Simulation summary

When ZrNb2C2 [Immm] is calculated with r2SCAN (remark: metallic, and in good metals electrons carry most of the heat), the electronic thermal conductivity κ_e at room temperature estimated using the Wiedemann-Franz law is 42 W/(m K), the bulk modulus divided by modulus of rigidity is 1.51, the longitudinal sound velocity is 7.38 km/s, the transverse elastic wave velocity v_t is 4.37 km/s, the mean acoustic wave velocity is 4.84 km/s, the Debye temperature (Θ_D) is 596 K and the minimal lattice thermal conductivity (k_min) is 1.5 W/(m K). When Sr3Zn2Ga3 [Cmcm] is calculated with r2SCAN, the plasma energy is 2.79 eV, the square root of the mean-square Fermi velocity is 3.52 ×10⁵ m/s, the ρ_0λ product is 25.1 ×10⁻¹⁶ Ω m², the smallest principal plasma frequency is 2.19 eV, the Drude plasma energy (maximum over directions) is 3.63 eV and the product of resistivity and electron mean free path along the most favourable axis is 16.0 ×10⁻¹⁶ Ω m².